First-principles data

Ca-Y-Ir-Rh compound CaYIrRh3 in R3m, sheared by +2.4% between the [0001] and [1-100] axes | r²SCAN | average DOS within approximately ±0.2 eV of the Fermi level 0.786 states/eV per atom | E_strained − E_unstrained 1.795 meV atom⁻¹ | shear stress 1.321 GPa
Pt-Rh-Cd compound PtRh2Cd in Cmmm | LDA | average DOS within approximately ±0.2 eV of the Fermi level 1.070 states/eV per atom | avg. Fermi velocity vF 3.872 10⁵ m/s
ordered ZrTa0.5Nb0.5Ge in Immm, biaxially strained by +3% in the (001) plane | HSE | average DOS within approximately ±0.2 eV of the Fermi level 0.380 states/eV per atom | E_strained − E_unstrained 32.38 meV atom⁻¹ | average in-plane stress (tensile positive) 8.801 GPa
ordered Hf0.25Zr0.75C in I4/mmm | HSEsol | average DOS within approximately ±0.2 eV of the Fermi level 0.087 states/eV per atom
Au-Cu-Al compound Au2CuAl in P4/mmm | HSE | average DOS within approximately ±0.2 eV of the Fermi level 0.204 states/eV per atom | avg. Fermi velocity vF 13.79 10⁵ m/s
ordered LaP0.25As0.25Sb0.5 in P2/m, +1% strain along the [001] axis, no transverse cell relaxation | HISS+SOC | average DOS within approximately ±0.2 eV of the Fermi level 0.049 states/eV per atom | E_strained − E_unstrained 1.162 meV atom⁻¹ | σ_uniaxial (tensile > 0) 1.161 GPa
ordered Hg0.5Zn0.5SiBi2 in I-4 | PBEsol+D3(BJ) | average DOS within approximately ±0.2 eV of the Fermi level 0.097 states/eV per atom
Ba-Sr-Pd-Ag compound BaSrPdAg in Amm2, biaxially strained by -1% in the (001) plane | GGA-PBEsol | average DOS within approximately ±0.2 eV of the Fermi level 0.513 states/eV per atom | avg. Fermi velocity vF 5.014 10⁵ m/s | E_strained − E_unstrained 1.063 meV atom⁻¹ | average in-plane stress (tensile positive) -0.565 GPa
ordered Ti0.5Zr0.5C in R-3m | HSE | average DOS within approximately ±0.2 eV of the Fermi level 0.105 states/eV per atom
Ni-Ag-Cu compound NiAgCu3 in Imm2 | GGA-PBEsol | average DOS within approximately ±0.2 eV of the Fermi level 0.459 states/eV per atom | arithmetic mean of the Voigt and Reuss shear moduli 48.17 GPa | polycrystalline Young's modulus (Hill) 131.5 GPa | Poisson's ratio (Voigt–Reuss–Hill average) 0.365 | speed of sound (longitudinal, polycrystalline) 4.833 km s⁻¹ | polycrystalline shear wave velocity 2.227 km s⁻¹
Pd-Cu-Zn compound Pd2CuZn in C2/m | LDA (VWN) | average DOS within approximately ±0.2 eV of the Fermi level 0.435 states/eV per atom | avg. Fermi velocity vF 6.727 10⁵ m/s
L12 Pt3In, under uniaxial strain of +1.2% in the [001] direction | r2SCAN+SOC | average DOS within approximately ±0.2 eV of the Fermi level 0.697 states/eV per atom | avg. Fermi velocity vF 3.569 10⁵ m/s | E_strained − E_unstrained 1.136 meV atom⁻¹ | σ_uniaxial (tensile > 0) 1.858 GPa
Hf-Cu-Zn-Al compound HfCu4ZnAl2 in P4/mmm | r²SCAN | average DOS within approximately ±0.2 eV of the Fermi level 0.300 states/eV per atom
Zr-Cd compound ZrCd2 in Fddd | SCAN | average DOS within approximately ±0.2 eV of the Fermi level 0.737 states/eV per atom
La-Ni-Zn-Al compound LaNi3ZnAl in P2/m | LDA | average DOS within approximately ±0.2 eV of the Fermi level 0.757 states/eV per atom
tungsten indium oxide (WInO4) in Cmmm, biaxially strained by +3% in the (001) plane | HSE (remark: doubtful: the k-mesh, or the interpolation on it, may be too coarse) | average DOS within approximately ±0.2 eV of the Fermi level 0.076 states/eV per atom
gallium telluride (Ga2Te3) in R-3m, at the lattice parameters of In2Te3 | AM05+SOC | average DOS within approximately ±0.2 eV of the Fermi level 0.502 states/eV per atom
TaAgZn2 in P4mm, on the lattice of TaCuZn2 | r2SCAN+SOC | average DOS within approximately ±0.2 eV of the Fermi level 0.283 states/eV per atom | avg. Fermi velocity vF 7.652 10⁵ m/s
Ni-Al compound Ni5Al3 in Cmmm, biaxially strained by +3% in the (010) plane | r2SCAN+rVV10 | average DOS within approximately ±0.2 eV of the Fermi level 0.442 states/eV per atom | E_strained − E_unstrained 14.46 meV atom⁻¹ | average in-plane stress (tensile positive) 6.263 GPa
AgBS2 in C2/m | TM | average DOS within approximately ±0.2 eV of the Fermi level 0.334 states/eV per atom
hafnium niobium nitride (HfNb2N) in P4/nmm, biaxially strained by +1% in the (001) plane | LDA (remark: doubtful: the average over energy may be far from the value at the Fermi level itself, and can even change the other way) | average DOS within approximately ±0.2 eV of the Fermi level 0.754 states/eV per atom
niobium aluminum carbide (NbAlC) in P4/nmm | r²SCAN | average DOS within approximately ±0.2 eV of the Fermi level 0.439 states/eV per atom | orientationally averaged unscreened plasma frequency 6.151 eV | ħω_p,ab 6.740 eV | intraband plasma frequency ωp (E ∥ c) 4.758 eV | orientation-averaged ρλ product 9.313 10⁻¹⁶ Ω m² | basal-plane ρλ 7.922 10⁻¹⁶ Ω m²
Ta-In compound Ta3In in P4/mmm, under uniaxial strain of +0.8% in the [001] direction | SCAN | average DOS within approximately ±0.2 eV of the Fermi level 0.538 states/eV per atom | avg. Fermi velocity vF 3.841 10⁵ m/s
Pd-Ni-Al compound PdNi2Al in P4/mmm, 5 GPa | LDA (VWN) | average DOS within approximately ±0.2 eV of the Fermi level 1.015 states/eV per atom | avg. Fermi velocity vF 2.450 10⁵ m/s | spin polarization P close to the Fermi level -21.89 % | largest local spin magnetic moment μ_spin 0.218 μB
palladium platinum antimonide (PdPt2Sb2) in R-3m, under uniaxial strain of -1% in the [1-100] direction | HSE | average DOS within approximately ±0.2 eV of the Fermi level 0.323 states/eV per atom | E_strained − E_unstrained 0.393 meV atom⁻¹ | σ_uniaxial (tensile > 0) -0.682 GPa
Sr-Pd-Ga compound SrPd2Ga in R-3m | BEEF-vdW | average DOS within approximately ±0.2 eV of the Fermi level 0.483 states/eV per atom | avg. Fermi velocity vF 6.440 10⁵ m/s
ruthenium aluminum silicide (Ru2AlSi) in Fm-3m, under uniaxial strain of +0.5% in the [110] direction | GGA-PBEsol | average DOS within approximately ±0.2 eV of the Fermi level 0.431 states/eV per atom | avg. Fermi velocity vF 6.098 10⁵ m/s | E_strained − E_unstrained 0.314 meV atom⁻¹ | σ_uniaxial (tensile > 0) 1.591 GPa
palladium platinum silicide (PdPtSi2) in Pmc21 | AM05 | average DOS within approximately ±0.2 eV of the Fermi level 0.263 states/eV per atom
La3SbAs2 in Immm | HSE | average DOS within approximately ±0.2 eV of the Fermi level 0.051 states/eV per atom | arithmetic mean of the Voigt and Reuss shear moduli 40.37 GPa | polycrystalline Young's modulus (Hill) 100.2 GPa | Poisson's ratio (Voigt–Reuss–Hill average) 0.240 | speed of sound (longitudinal, polycrystalline) 4.404 km s⁻¹ | polycrystalline shear wave velocity 2.575 km s⁻¹
Ti-Ni-Pt compound Ti2NiPt in P4mm | v2-sregTM | average DOS within approximately ±0.2 eV of the Fermi level 1.212 states/eV per atom | avg. Fermi velocity vF 2.395 10⁵ m/s
InB3N2As2 in P3m1 | r2SCAN-L | average DOS within approximately ±0.2 eV of the Fermi level 0.064 states/eV per atom
NiSn in P63/mmc | r²SCAN | average DOS within approximately ±0.2 eV of the Fermi level 0.501 states/eV per atom | avg. Fermi velocity vF 7.239 10⁵ m/s | orientationally averaged unscreened plasma frequency 7.139 eV | ħω_p,ab 7.853 eV | intraband plasma frequency ωp (E ∥ c) 5.436 eV | orientation-averaged ρλ product 8.448 10⁻¹⁶ Ω m²